- tetragonal Ba3In2O6 (I4/mmm): r²SCAN mean CLTE (100 K) 9.0 ppm/°C, mean CLTE (200 K) 12.1 ppm/°C, mean CLTE (300 K) 13.3 ppm/°C, mean CLTE (400 K) 13.9 ppm/°C, mean CLTE (500 K) 14.2 ppm/°C, mean CLTE (700 K) 14.5 ppm/°C
- calcio-olivine (dicalcium silicate): r²SCAN mean CLTE (1000 K) 10.0 ppm/°C, mean CLTE (1300 K) 10.1 ppm/°C
- YOF (Pnma): r²SCAN mean CLTE (100 K) 3.3 ppm/°C, mean CLTE (200 K) 7.2 ppm/°C, mean CLTE (300 K) 8.9 ppm/°C, mean CLTE (400 K) 9.6 ppm/°C, mean CLTE (500 K) 10.0 ppm/°C, mean CLTE (700 K) 10.3 ppm/°C
- cubic Mg3HgTe4 (P-43m): r2SCAN+rVV10 mean CLTE (1300 K) 5.5 ppm/°C